Computed values

GLLB-SC run on MgCd5S6 [P31m, no. 157], +1% strain applied along the [0001] axis finished: electron effective mass = 0.21 m0
DFT (PBEsol) run on La3NbO7 [Cmcm], -2.4% uniaxial strain along [100] (remark: doubtful) finished: electron effective mass = 1.38 m0
RPBE run on Ga3Al3As5Sb [Cm], +2% biaxial strain in the (001) plane finished: electron effective mass = 0.07 m0
DFT (r2SCAN) run on AlYO3 [P3m1, no. 156] finished: electron effective mass = 0.41 m0
DFT-LDA run on Ca2ScVO6 [I4/m, no. 87], +2% (001) biaxial strain, out-of-plane dimension fixed finished: electron effective mass = 0.89 m0
GFN1-xTB (tight binding) run on ordered W0.5Mo0.5S2 [R3m, no. 160], (0001) in-plane biaxial strain of -1.2% (remark: doubtful: it relaxed to a cell whose proportions differ from the given one's by over 8%) finished: electron effective mass = 0.93 m0
DFT (PBEsol) run on Ba2YInSe5 [Cmc21, no. 36] finished: electron effective mass = 0.20 m0
DFT-LDA run on BaPbO3 [Imma, no. 74] finished: electron effective mass = 0.52 m0
DFT (r2SCAN) run on Ga5AlN6 [R3] finished: electron effective mass = 0.21 m0
DFT-LDA run on ordered Hf0.5Zr0.5O2 [Pmmn, no. 59] finished: electron effective mass = 0.87 m0
rev-vdW-DF2 run on ordered GeS0.5Se0.5 [P21/m, no. 11], (001) in-plane biaxial strain of +2.4% finished: electron effective mass = 0.28 m0
DFT (r2SCAN) run on K4CdP2 [R-3m, no. 166], +1.6% strain along [11-20], no Poisson relaxation finished: electron effective mass = 0.29 m0